Relaxed structures from a DFT study of SiHBr3 adsorbed on Si-terminated ZrSi2(021) (axes c < a < b)

They can include metastable forms and reference structures, such as a clean host or a free molecule. Learned potentials proposed many of the starting structures, and made any amorphous part.

A slab (Br3HSi37Zr18), relaxed in rev-vdW-DF2 with the first 30 atoms held:
59
Lattice="9.9472 0 0 -3.7619 9.2084 0 0 0 27.5" pbc="T T F"
Si 2.498 0.55 6
Si 4.559 3.619 6
Si 6.621 6.689 6
Si 7.399 1.712 6.352
Si -0.487 4.781 6.352
Si 1.575 7.851 6.352
Zr 9.669 0.187 7.045
Zr 1.783 3.256 7.045
Zr 3.845 6.326 7.045
Zr 4.782 1.242 7.301
Zr 6.844 4.311 7.301
Zr -1.041 7.381 7.301
Si -0.833 2.787 7.993
Si 1.229 5.856 7.993
Si 3.291 8.926 7.993
Si 2.007 0.879 8.345
Si 4.068 3.949 8.345
Si 6.13 7.018 8.345
Si 5.917 2.707 9.291
Si -1.969 5.777 9.291
Si 0.093 8.846 9.291
Si 8.756 0.8 9.642
Si 0.871 3.869 9.642
Si 2.932 6.939 9.642
Zr 3.141 2.345 10.335
Zr 5.202 5.414 10.335
Zr -2.683 8.484 10.335
Zr 6.14 0.33 10.591
Zr 8.202 3.4 10.591
Zr 0.316 6.469 10.591
Si 0.514 1.882 11.274
Si 2.579 4.954 11.277
Si 4.636 8.017 11.277
Si 5.393 3.067 11.674
Si -2.499 6.125 11.675
Si -0.43 9.197 11.664
Si 7.221 1.834 12.592
Si -0.668 4.9 12.593
Si 1.397 7.97 12.596
Si 2.247 2.934 12.979
Si 4.329 6 13.032
Si -3.566 9.088 12.979
Zr 4.557 1.395 13.644
Zr -1.268 7.532 13.645
Zr 6.627 4.457 13.685
Zr -0.396 2.493 13.872
Zr 1.668 5.561 13.862
Zr 3.731 8.63 13.862
Si 1.815 1.007 14.518
Si 3.833 4.034 14.519
Si 5.963 7.203 14.517
Si 7.028 1.943 14.932
Si -0.842 5.036 14.933
Si 1.205 8.1 14.936
H 6.224 4.704 16.122
Si 6.07 4.759 17.614
Br 4.364 6.07 18.109
Br 5.708 2.698 18.337
Br -1.995 5.57 18.454

A slab (Br3HSi37Zr18), relaxed in rev-vdW-DF2 with the first 30 atoms held:
59
Lattice="9.9472 0 0 -3.7619 9.2084 0 0 0 27.5" pbc="T T F"
Si 2.498 0.55 6
Si 4.559 3.619 6
Si 6.621 6.689 6
Si 7.399 1.712 6.352
Si -0.487 4.781 6.352
Si 1.575 7.851 6.352
Zr 9.669 0.187 7.045
Zr 1.783 3.256 7.045
Zr 3.845 6.326 7.045
Zr 4.782 1.242 7.301
Zr 6.844 4.311 7.301
Zr -1.041 7.381 7.301
Si -0.833 2.787 7.993
Si 1.229 5.856 7.993
Si 3.291 8.926 7.993
Si 2.007 0.879 8.345
Si 4.068 3.949 8.345
Si 6.13 7.018 8.345
Si 5.917 2.707 9.291
Si -1.969 5.777 9.291
Si 0.093 8.846 9.291
Si 8.756 0.8 9.642
Si 0.871 3.869 9.642
Si 2.932 6.939 9.642
Zr 3.141 2.345 10.335
Zr 5.202 5.414 10.335
Zr -2.683 8.484 10.335
Zr 6.14 0.33 10.591
Zr 8.202 3.4 10.591
Zr 0.316 6.469 10.591
Si 0.515 1.881 11.278
Si 2.576 4.951 11.276
Si 4.638 8.021 11.276
Si 5.394 3.059 11.667
Si -2.492 6.129 11.668
Si -0.433 9.199 11.669
Si 7.222 1.832 12.598
Si -0.665 4.899 12.599
Si 1.396 7.971 12.595
Si 2.263 2.947 12.998
Si 4.317 6.009 12.99
Si -3.572 9.069 12.999
Zr 4.559 1.391 13.647
Zr 6.619 4.463 13.648
Zr -1.264 7.532 13.651
Zr -0.39 2.489 13.87
Zr 1.667 5.563 13.869
Zr 3.728 8.631 13.869
Si 1.821 1.005 14.484
Si 3.882 4.095 14.523
Si 5.923 7.135 14.524
Si 7.027 1.961 14.937
Si -0.857 5.028 14.938
Si 1.204 8.101 14.934
Br -1.817 7.912 17.741
Br 3.81 1.825 17.799
Br 0.169 1.877 18.053
Si 2.018 0.765 18.568
H 2.116 0.676 20.042

A slab (Br3HSi37Zr18), relaxed in rev-vdW-DF2 with the first 30 atoms held:
59
Lattice="9.9472 0 0 -3.7619 9.2084 0 0 0 27.5" pbc="T T F"
Si 2.498 0.55 6
Si 4.559 3.619 6
Si 6.621 6.689 6
Si 7.399 1.712 6.352
Si -0.487 4.781 6.352
Si 1.575 7.851 6.352
Zr 9.669 0.187 7.045
Zr 1.783 3.256 7.045
Zr 3.845 6.326 7.045
Zr 4.782 1.242 7.301
Zr 6.844 4.311 7.301
Zr -1.041 7.381 7.301
Si -0.833 2.787 7.993
Si 1.229 5.856 7.993
Si 3.291 8.926 7.993
Si 2.007 0.879 8.345
Si 4.068 3.949 8.345
Si 6.13 7.018 8.345
Si 5.917 2.707 9.291
Si -1.969 5.777 9.291
Si 0.093 8.846 9.291
Si 8.756 0.8 9.642
Si 0.871 3.869 9.642
Si 2.932 6.939 9.642
Zr 3.141 2.345 10.335
Zr 5.202 5.414 10.335
Zr -2.683 8.484 10.335
Zr 6.14 0.33 10.591
Zr 8.202 3.4 10.591
Zr 0.316 6.469 10.591
Si 0.514 1.88 11.279
Si 2.575 4.952 11.284
Si 4.639 8.022 11.279
Si 5.396 3.057 11.66
Si -2.487 6.129 11.664
Si -0.429 9.193 11.664
Si 7.223 1.83 12.593
Si -0.657 4.897 12.595
Si 1.403 7.965 12.595
Si 2.252 2.936 13.003
Si 4.319 6.013 13.004
Si -3.562 9.074 13.005
Zr 4.558 1.396 13.635
Zr 6.617 4.461 13.635
Zr -1.259 7.527 13.65
Zr -0.397 2.49 13.87
Zr 1.666 5.562 13.901
Zr 3.73 8.634 13.87
Si 1.813 1.006 14.531
Si 3.905 4.058 14.485
Si 5.939 7.15 14.531
Si 7.023 1.964 14.931
Si -0.889 5.026 14.929
Si 1.197 8.13 14.929
H 1.747 5.506 16.161
Si 2.008 5.329 17.622
Br 1.937 3.174 18.088
Br 3.981 6.199 18.09
Br 0.383 6.426 18.653
